Within r2SCAN, the fluorine–zirconium complex (F(O)–Zr(La)) in A-La2O3 (charge state 0, at the O site with 6 La neighbors at 2.73 Å) (remark: such values missed their lab check, which had only other elements) is found to have an initial-state La 3d binding-energy shift from the perfect crystal (one atom 3.0 Å from the defect's centre) of 0.14 eV, an initial-state La 3d binding-energy shift from the perfect crystal (one atom 3.1 Å from the defect's centre, the lower in value of 2 sorts there) of -0.07 eV, an initial-state La 3d binding-energy shift from the perfect crystal (one atom 3.1 Å from the defect's centre, the higher in value of 2 sorts there) of 0.19 eV, an initial-state La 3d binding-energy shift from the perfect crystal (one atom 3.3 Å from the defect's centre) of 0.05 eV, an initial-state La 3d binding-energy shift from the perfect crystal (one atom 4.3 Å from the defect's centre, the lower in value of 2 sorts there) of -0.16 eV and an initial-state La 3d binding-energy shift from the perfect crystal (one atom 4.3 Å from the defect's centre, the higher in value of 2 sorts there) of -0.03 eV.